First-principles data

Task: estimate the transition-state theory on r2SCAN+rVV10 (no better than guessing on published processes) result for the initial uptake of bis(ethylcyclopentadienyl)ruthenium after the inhibitor trimethoxy(propyl)silane (100 Pa; a full layer wherever it stays) on bare Ru(0001) against amorphous Si₃N₄ having 4.3 NH₂ and 4.3 NH sites per nm² (precursor pressure at the surface 10 Pa) (remark: this method missed its lab check on sticking probabilities; first steps on ideal surfaces, not a film's selectivity; one patch of a glass that a learned potential made; the slab has a lower form; this approach missed its lab check on selectivity; uptake on Ru(0001) is rough; uptake on Si3N4 is rough).
Answer: log10 of the uptake rate on Ru(0001) over that on Si3N4 (150 °C) 9.5, log10 of the uptake rate on Ru(0001) over that on Si3N4 (250 °C) 7.6 and log10 of the uptake rate on Ru(0001) over that on Si3N4 (350 °C) 6.4